Simulation summary

Sc2Mn3Ni (R-3m), (0001) facet
functional: DFT (r2SCAN)
γ_surf: 1.9 J/m²

CoBr2 (cobalt bromide) (Pnnm), (211) facet
functional: r2SCAN+rVV10
γ_surf: 0.3 J/m²

InSn3Sb (Imma), (013) facet
functional: r2SCAN+rVV10
γ_surf: 0.6 J/m²

BaLaNbVO6 (R-3), (10-11) surface
functional: DFT (r2SCAN)
remark: perhaps lowered by a distortion
γ_surf: 1.2 J/m²

Li2Hf2RhPtAlSn (R3m), (0001) facet
functional: DFT (r2SCAN)
remark: may be polar
γ_surf: 1.6 J/m²

V12Cu3Ga4AlN4 (R3), (02-21) facet
functional: DFT (PBEsol)
γ_surf: 2.6 J/m²

ordered WGe0.5Si1.5 (Pmma), (001) facet
functional: DFT (r2SCAN)
γ_surf: 1.9 J/m²

Na2BeO2 (C2/m), (011) surface
functional: DFT (r2SCAN)
γ_surf: 0.5 J/m²

ScNi3B (Pm-3m), (211) facet, no spin
functional: DFT (r2SCAN)
γ_surf: 2.0 J/m²

Ba3Sn4Ge2 (P-3m1), (10-13) facet
functional: DFT (r2SCAN)
γ_surf: 0.6 J/m²

Zn11Sn3Ge4Sb2Te10 (I-4m2), (103) facet
functional: r2SCAN+rVV10
γ_surf: 0.6 J/m²

AgMn2InTe4 (I-42m), (101) facet
functional: r2SCAN+rVV10
γ_surf: 0.5 J/m²

C12H8N4S2 (P21/c), (011) facet
functional: r2SCAN+rVV10
γ_surf: 0.1 J/m²

HfMnSiH (P4/nmm), (001) facet
functional: DFT (r2SCAN)
γ_surf: 1.7 J/m²

CoPd5ZnS2 (I-4m2), (001) facet, no spin
functional: DFT (PBEsol)
γ_surf: 0.7 J/m²

Ba2ZnUO6 (Fm-3m), (331) surface
functional: DFT (r2SCAN)
remark: may be polar
γ_surf: 1.0 J/m²

ScAsS (Cmcm), (010) facet
functional: DFT (r2SCAN)
γ_surf: 0.5 J/m²

SbC2N2F5 (Cmcm), (101) facet
functional: r2SCAN+rVV10
γ_surf: 0.1 J/m²

CsPN2 (C2/c), (110) facet
functional: DFT (r2SCAN)
γ_surf: 0.3 J/m²

YZr2NbFe8 (P-4m2), (100) facet
functional: r2SCAN+rVV10
γ_surf: 2.5 J/m²

MnSi (manganese monosilicide) (P21/c), (100) facet
functional: DFT (r2SCAN)
γ_surf: 1.5 J/m²

BaNi3Ir2O12 (P-3), (01-12) surface
functional: DFT (r2SCAN)
γ_surf: 0.9 J/m²

FeMoF6 (P2/c), (110) facet
functional: r2SCAN+U
γ_surf: 0.6 J/m²

Al11As7Te6 (F-43m), (110) facet
functional: DFT (r2SCAN)
γ_surf: 0.6 J/m²